Calculated properties

an In dangling bond (backed by two P and one O) with added H near the interface of Al2O3 on In-terminated InP(001) (0.4 Å into the InP from interface 1, the upper cation-terminated (001) face of InP against Al2O3) was studied in r2SCAN meta-GGA (remark: one site in one model; includes a wider rearrangement of the stack; a lower structure may be missing; not checked against measurements), where its binding energy (positive if bound) relative to interstitial H 9.1 Å into the InP (Fermi level at the VBM of InP) equals -0.09 eV and its binding energy (positive if bound) relative to interstitial H 9.1 Å into the InP (Fermi level at mid-gap of InP) equals 0.91 eV.